PtB (platinum monoboride) in P6_3/mmc, No. 194; LAK; calculated band gap 0.0 eV